{"compound": "K8I3Br4Cl", "space_group": "#166", "method": "r2SCAN+rVV10", "nearest-neighbour K–Br distance [angstrom]": 3.26, "nearest-neighbour K–Cl distance [angstrom]": 3.29, "nearest-neighbour K–I distance [angstrom]": 3.43}
{"compound": "La5Se5S", "space_group": "#12", "method": "r2SCAN+rVV10", "E_form [eV/atom]": -2.3}